Simulation summary

According to DFT-PBE, ReIr3 [Pm-3m] has a mass density of 21.79 g cm⁻³, an E_coh per atom of 7.56 eV per atom and a D(EF) of 1.00 per eV per atom.
In the lab, PbS (rocksalt, Fm-3m) shows a smallest direct gap of 0.41 eV (300 K). According to DFT-HSE06, PbS [Pnma] has a calculated minimum direct band gap of 1.43 eV.